Simulation summary

With GGA-PBEsol, we obtain for Rb2PdHg2Cl8 in #12 (+2.25% shear deformation between [010] and [001]) a frequency of the lowest Γ-point optical mode (negative values denote imaginary frequencies) of 19.81 cm⁻¹, an ε_∞ (isotropic average) of 3.487 and a directionally averaged long-wavelength refractive index of 1.867. Calculations on In2Al3N4Sb in #160 with GGA-PBEsol yield a frequency of the lowest Γ-point optical mode (negative values denote imaginary frequencies) of 22.04 cm⁻¹.